First-principles data

Formula; Case; Theory; Remark; net Bader charge of the silicon atom in the ground state [e]; Q_Bader of Si (final state, incl. core-hole charge) [e]
(2×1)-reconstructed Si(100) surface with each dimer atom capped by one Cl; "surface Si atom (bonded to 3 Si, and to C of the adsorbate; 1.8 Å below the adsorbate-free surface's top heavy atom) beside intact adsorbed 1,3-dimethylimidazol-2-ylidene, coverage 0.85 per nm²"; r2SCAN on r2SCAN+rVV10 geometries; a bond of the surface opens; 0.54; -0.55
dehydrated amorphous SiO₂ with strained, exposed Si sites and 1.4 free OH/nm²; "surface Si atom (bonded to H and 3 O; 1.4 Å below the adsorbate-free surface's top heavy atom) beside reacted SiHMe3 (split into C3H9Si (on O) and H (on Si)), coverage 0.69 per nm²"; r2SCAN on r2SCAN+rVV10 geometries; "one small patch, and a learned potential made the glass; the surface is metastable, as it has a lower form; other products may be lower"; 3.10; 3.08
pristine (0001) facet of β-phase Si₃N₄; "surface Si atom (bonded to 3 N, and to Cl of the adsorbate; 0.2 Å below the adsorbate-free surface's top heavy atom) beside the adsorbed product of the step HfCl4 → HfCl3* + Cl*, coverage 0.67 per nm²"; r2SCAN on r2SCAN+rVV10 geometries; "the surface is metastable, as it has a lower form; the product may have lower forms"; 3.03; 2.87